{"compound": "cubic Ba2FeNbO6", "space_group": "Fm-3m", "system": "sulfur dopant on an oxygen site (SO), site fraction 1/24", "method": "CAM-B3LYP", "remark": "not the ground state", "calculated widest gap near the Fermi level [eV]": 5.218, "calculated gap between filled and empty levels [eV]": 5.218, "net spin moment of the cell [μB]": 20, "largest spin moment on one atom [μB]": 4.126}
{"compound": "tetragonal Al2CaTe4(1 0 0) slab", "space_group": "I422", "system": "16.0 Å thick", "method": "HSE06", "calculated band gap [eV]": 2.39}
{"compound": "γ-H4IN", "system": "sulfur dopant on an iodine site (SI), site fraction 1/8", "method": "r2SCAN+D3(BJ)", "net spin moment of the cell [μB]": 1, "largest spin moment on one atom [μB]": 0.508}
{"compound": "rhombohedral Cl6In2RbY", "space_group": "R3", "system": "neutral interstitial hydrogen atom (H_i), supercell size: 30 atoms", "method": "SCAN+rVV10", "net spin moment of the cell [μB]": 1, "largest spin moment on one atom [μB]": 0.254}
{"compound": "triclinic AlCo3Si5", "space_group": "P-1", "system": "neutral aluminum monovacancy (VAl), 36-atom supercell, referenced to the pure elements", "method": "PET-OMat-S (machine-learned potential)", "defect formation energy [eV]": 1.77}
{"compound": "MoTe2", "space_group": "P21/m", "method": "r2SCAN+D3(BJ)", "density of states within about 0.4 eV of the Fermi level [states/eV per atom]": 0.304}
{"compound": "tetragonal AuBr6Cs2Cu", "space_group": "I4/mmm", "system": "potassium dopant on a cesium site (KCs), site fraction 1/8", "method": "HSE06", "calculated widest gap near the Fermi level [eV]": 2.084, "calculated gap between filled and empty levels [eV]": 1.496}
{"compound": "tetragonal Ba2O5Zr2", "space_group": "P4/mmm", "system": "strontium dopant on a barium site (SrBa) (8-fold site), site fraction 1/8", "method": "HSE06", "calculated widest gap near the Fermi level [eV]": 2.613}
{"compound": "trigonal Li2N2U(11-20) slab", "space_group": "P-3m1", "system": "3.4 Å thick", "method": "HSEsol", "net moment [μB/atom]": 0.40}
{"compound": "Ti2NbVO8", "space_group": "Immm", "system": "Zr substituting for Ti, 1 in 8", "method": "PBEsol", "density of states within about 0.4 eV of the Fermi level [states/eV per atom]": 0.354, "spin polarisation near the Fermi level [%]": 74.95, "net spin moment of the cell [μB]": 7.999, "largest spin moment on one atom [μB]": 1.306}
{"compound": "orthorhombic HfP2S6", "space_group": "Fdd2", "system": "germanium dopant on a phosphorus site (GeP), site fraction 1/8", "method": "r2SCAN", "substitution energy [eV]": 1.36}
{"compound": "filled skutterudite P12PrRu4", "system": "neutral phosphorus-on-ruthenium antisite defect (PRu), supercell size: 34 atoms", "method": "HSE06", "remark": "doubtful: the run may have ended in a false, metastable or unconverged electronic or spin state", "density of states within about 0.4 eV of the Fermi level [states/eV per atom]": 0.178, "spin polarisation near the Fermi level [%]": 91.30, "net spin moment of the cell [μB]": 5.022, "largest spin moment on one atom [μB]": 2.369}